orthorhombic lanthanum scandium selenide (LaScSe3) (Pnma) by the study of doping limits (r²SCAN, against HSE06's band edges) => depth of the n-type pinning level below the bottom of the conduction band -0.03 eV
monoclinic Li2GeSe3 (P21/c) by the study of doping limits (r²SCAN+rVV10, against HSE06's band edges) => depth of the n-type pinning level below the bottom of the conduction band 0.87 eV
cubic copper aluminum iodide (CuAlI4) (P-43n) by the study of doping limits (r²SCAN+rVV10, against HSE06's band edges) => depth of the n-type pinning level below the bottom of the conduction band 2.42 eV
Er2TeSe2 (Immm) by the study of doping limits (r²SCAN+rVV10, against HSE06's band edges) => depth of the n-type pinning level below the bottom of the conduction band -0.57 eV, p-type doping limit above the VBM 0.40 eV, min(n-type doping limit below CBM, p-type doping limit above VBM) -0.57 eV